Computed values

gaseous SnH3(CF3) (name: trihydrido(trifluoromethyl)tin) was studied in binary-encounter-Bethe (BEB) theory on G0W0 levels//ωB97X-D3(BJ) (remark: this method missed its lab check), where its peak electron-impact TICS equals 9.68 Å².
gaseous SiH2I2 (name: diiodosilane) was studied in binary-encounter-Bethe (BEB) theory on G0W0 levels//ωB97X-D3(BJ) (remark: this method missed its lab check), where its peak electron-impact TICS equals 15.1 Å².